Calculated properties

TiCoGa [Pnma] by PBE -> shear modulus 30.7 GPa, Young's modulus 86 GPa
AuIn [P63/mmc] by r2SCAN -> shear modulus 11 GPa, Young's modulus 30 GPa
K2B2O3S [P1] by r²SCAN+rVV10 -> shear modulus 9.5 GPa, Young's modulus 26 GPa
KMgP [P63/mmc], no spin by r2SCAN -> shear modulus 22 GPa, Young's modulus 54 GPa
Rb2GeTe5 [I4/mcm] by r²SCAN+rVV10 -> shear modulus 10 GPa, Young's modulus 26 GPa
Ni2ZnB [Cmcm], no spin by r2SCAN -> shear modulus 57.6 GPa, Young's modulus 155 GPa
NaTaF6 [Fm-3m] by r2SCAN -> shear modulus 11 GPa, Young's modulus 29 GPa
Lu₂OsIr [Fm3̄m], no spin by PBE -> shear modulus 69 GPa, Young's modulus 179 GPa
Mn₂H [P3̄m1] by PBE -> shear modulus 181 GPa, Young's modulus 445 GPa
ScMgB [P6₃/mmc] by r2SCAN -> shear modulus 44 GPa, Young's modulus 111 GPa
SrPtSi [P2₁3] by r2SCAN -> shear modulus 30 GPa, Young's modulus 81 GPa
ThCoIrSi₂ [P4/nmm], no spin by r2SCAN -> shear modulus 69 GPa, Young's modulus 182 GPa